- In_2 on α-cristobalite SiO2(101) with 4.9 F/nm², lowest form found, unreacted with the surface: rev-vdW-DF2 (remark: the same calculation in r2SCAN+rVV10 missed its lab check) binding energy per atom relative to isolated adatoms (positive = bound) 0.55 eV, E_detach (one atom to an isolated adatom) 1.11 eV, E_bind per atom, free-atom reference (positive = stable) 0.83 eV
- a 3-atom Ru cluster on Ru(0001), with a quarter layer of O in hcp hollows (2×2), lowest form found, including any reaction with the surface: RPBE (remark: the same calculation in r2SCAN+rVV10 missed its lab check; it reacts with the surface, and a lower structure may well be missing) binding energy per atom relative to isolated adatoms (positive = bound) 1.43 eV, excess energy per atom relative to the bulk metal 0.99 eV, E_bind per atom, free-atom reference (positive = stable) 4.99 eV
- a 3-atom Rh cluster on TiN(111), with a full layer of NH in the places of the next N, lowest form found, unreacted with the surface: RPBE (remark: the same calculation in r2SCAN+rVV10 missed its lab check; rests on an intact structure that is metastable against reacting with the surface; an idealized termination) binding energy per atom relative to isolated adatoms (positive = bound) 0.59 eV, E_detach (one atom to an isolated adatom) 1.37 eV, excess energy per atom relative to the bulk metal 2.73 eV, E_bind per atom, free-atom reference (positive = stable) 2.25 eV
- Rh_2 cluster on 1L-MoS2, lowest form found, unreacted with the surface: HSE06+D3(BJ)//r²SCAN+rVV10 (remark: the same calculation in r2SCAN+rVV10 missed its lab check) binding energy per atom relative to isolated adatoms (positive = bound) 0.26 eV, E_detach (one atom to an isolated adatom) 0.52 eV, E_bind per atom, free-atom reference (positive = stable) 2.98 eV
- 3-atom Ir cluster on CH3-terminated Si(111), with one CH3 per top-layer Si atom, lowest form found, unreacted with the surface: r²SCAN+rVV10 (remark: this method missed its lab check; may include a change of the surface itself; an atom lies within the surface; includes the cost of raising sunken adatoms to the surface; rests on an intact structure that is metastable against reacting with the surface) binding energy per atom relative to isolated adatoms (positive = bound) -0.51 eV, E_detach (one atom to an isolated adatom) 0.92 eV
- Sb_6 adsorbed on a 2D h-BN monolayer, lowest form found, unreacted with the surface: PBEsol (remark: the same calculation in r2SCAN+rVV10 missed its lab check) binding energy per atom relative to isolated adatoms (positive = bound) 2.56 eV, E_detach (one atom to an isolated adatom) 3.16 eV, E_bind per atom, free-atom reference (positive = stable) 2.61 eV, dissociation energy into adsorbed 4-atom and 2-atom clusters 1.42 eV, dissociation energy into adsorbed 3-atom and 3-atom clusters 3.10 eV
- Pt_3 cluster on H-terminated 4H-SiC(0001) (one H per top-layer Si atom), lowest form found, including any reaction with the surface: PBEsol (remark: the same calculation in r2SCAN+rVV10 missed its lab check; it reacts with the surface, and a lower structure may well be missing) binding energy per atom relative to isolated adatoms (positive = bound) 0.71 eV, excess energy per atom relative to the bulk metal 0.94 eV
- supported Ti_3 cluster on θ-TaN(0001) terminated by a complete NH layer at the next N positions, lowest form found, including any reaction with the surface: RPBE (remark: the same calculation in r2SCAN+rVV10 missed its lab check; it reacts with the surface, and a lower structure may well be missing; an idealized termination) binding energy per atom relative to isolated adatoms (positive = bound) 0.19 eV, excess energy per atom relative to the bulk metal -1.54 eV, E_bind per atom, free-atom reference (positive = stable) 6.35 eV
- Sb_2 cluster on 1L-WS2, lowest form found, unreacted with the surface: HSE06+D3(BJ)//r²SCAN+rVV10 (remark: the same calculation in r2SCAN+rVV10 missed its lab check) binding energy per atom relative to isolated adatoms (positive = bound) 1.30 eV, E_detach (one atom to an isolated adatom) 2.60 eV, E_bind per atom, free-atom reference (positive = stable) 1.75 eV
- Ti4 cluster on Cu(100), lowest form found, unreacted with the surface: RPBE (remark: the same calculation in r2SCAN+rVV10 missed its lab check; its magnetic state differs between methods) binding energy per atom relative to isolated adatoms (positive = bound) 0.80 eV, E_detach (one atom to an isolated adatom) 1.11 eV, excess energy per atom relative to the bulk metal 0.94 eV, E_bind per atom, free-atom reference (positive = stable) 3.87 eV, dissociation energy into adsorbed 2-atom and 2-atom clusters 1.43 eV
- Ru2 cluster adsorbed on the clean (-111) surface of monoclinic HfO2, lowest form found, unreacted with the surface: r²SCAN+rVV10 (remark: this method missed its lab check; rests on an intact structure that is metastable against reacting with the surface) binding energy per atom relative to isolated adatoms (positive = bound) 0.90 eV, E_detach (one atom to an isolated adatom) 1.81 eV
- a 4-atom Mo cluster on bare α-Al2O3(0001), lowest form found, unreacted with the surface: rev-vdW-DF2 (remark: the same calculation in r2SCAN+rVV10 missed its lab check) binding energy per atom relative to isolated adatoms (positive = bound) 2.62 eV, E_detach (one atom to an isolated adatom) 3.26 eV, excess energy per atom relative to the bulk metal 2.56 eV, E_bind per atom, free-atom reference (positive = stable) 4.20 eV, dissociation energy into adsorbed 2-atom and 2-atom clusters 3.11 eV